First-principles data

Crystal; Symmetry; Method; Formation energy [eV per atom]
orthorhombic TiNbB; Cmcm; r2SCAN; -0.53